Computed values

With r²SCAN+rVV10, we obtain for tetragonal Al2SiSe(110) surface (space group I-42d) a surface energy of 0.9 J/m2. Calculations on K3SbSe4 (space group R3c) with Boltzmann equation in r²SCAN+rVV10 yield a share of the lattice thermal conductivity that is tunnelling between modes at 300 K by the Boltzmann equation in r2SCAN of 47.98 %, a ratio of the best direction's lattice thermal conductivity to the worst's at 300 K by the Boltzmann equation in r2SCAN of 1.10, a lattice thermal conductivity in r2SCAN with dispersion forces at 300 K in the worst direction of 0.317 W/(m K), a mean width of the phonons, as a share of their frequency, at 300 K by the Boltzmann equation in r2SCAN of 6.55 % and a mean lattice thermal conductivity at 300 K by the Boltzmann equation in r2SCAN of 0.34 W/(m K). With r2SCAN meta-GGA, we obtain for trigonal ZrTi3As4 (space group P3m1) a bulk modulus of 126 GPa. Calculations on rhombohedral Ag2ZrTeO6(01-15) surface (space group R-3) with r2SCAN meta-GGA (remark: may be polar) yield a surface energy of 1.2 J/m2. With r²SCAN+rVV10, we obtain for Hg4TeS3 (space group Pmn21) a density of 7.70 g/cm³, an energy above competing phases of 46 meV/atom, a cohesive energy of 2.01 eV/atom and a states at Fermi level of 0.00 per eV per atom. Calculations on cubic TiV2O7 (space group Pa-3) with r²SCAN+U with the gap of HSE06, with independent particles yield a film's extinction coefficient k at 365 nm of 0.01 and a film's refractive index n at 365 nm of 2.63. Calculations on cubic IrSbTe (space group P213) with strained cells' stresses (r²SCAN) yield a longitudinal modulus, as AMSET was given it of 252 GPa. With r²SCAN+rVV10, with independent particles, we obtain for Co2PdTe6 (space group P-31m) a film's extinction coefficient k at 365 nm of 2.67 and a film's refractive index n at 365 nm of 1.96.